Computed values

crystal  symmetry  system  method  remark  result
Mg₂EuSb₂  P3̄m1  neutral interstitial Kr atom (Krᵢ), calculated in a cell of 30 atoms  TM  -  density of states within about 0.4 eV of the Fermi level 1.429 states/eV per atom; spin polarisation near the Fermi level 97.21 %; net spin moment of the cell 42 μB; largest spin moment on one atom 6.514 μB
BiSn₃Pd₁₂  P4/mmm  -  TM  -  density of states within about 0.4 eV of the Fermi level 0.318 states/eV per atom
As₈Se₃  R3̄m  -  rVV10  -  density of states within about 0.4 eV of the Fermi level 0.116 states/eV per atom
AlZnCu₂Se₄  I4̄2m  Al-site Pb (Pb_Al), 1-in-4 replacement  DFT (r2SCAN)  -  density of states within about 0.4 eV of the Fermi level 0.460 states/eV per atom
Sn₈Ge₃Si₅  Pm  Sn-site As (As_Sn) (site 2 of 8), 1-in-16 replacement  DFT-PBEsol  -  density of states within about 0.4 eV of the Fermi level 0.186 states/eV per atom
Al₈Cu₄La  C2/m  Al-site Cd (Cd_Al) (14-fold site), 1-in-16 replacement  DFT (LDA)  -  density of states within about 0.4 eV of the Fermi level 0.285 states/eV per atom
RuRhGa2  P4/mmm  neutral Rh vacancy, 32-atom cell  DFT (r2SCAN)  -  density of states within about 0.4 eV of the Fermi level 0.398 states/eV per atom
Ni7Sn  P-6m2  Au substituting for Ni (site 1 of 3), 1 in 21  hybrid DFT (HSE06)  -  density of states within about 0.4 eV of the Fermi level 0.321 states/eV per atom; spin polarisation near the Fermi level -19.41 %; net spin moment of the cell 14.52 μB; largest spin moment on one atom 0.900 μB
MoB  C2/c  Mo-site Au (Au_Mo), 1-in-14 replacement  HSE03  -  density of states within about 0.4 eV of the Fermi level 0.351 states/eV per atom
CuNiMg₄  P4/mcc  -  DFT (LDA)  -  density of states within about 0.4 eV of the Fermi level 0.394 states/eV per atom
AgZr₃  Pm3̄n  Ag-site Cu (Cu_Ag), 1-in-8 replacement  DFT-PBEsol  -  density of states within about 0.4 eV of the Fermi level 1.138 states/eV per atom
B2 PdCu  Pm-3m  Au substituting for Pd, 1 in 16  DFT-PBEsol  doubtful  density of states within about 0.4 eV of the Fermi level 0.890 states/eV per atom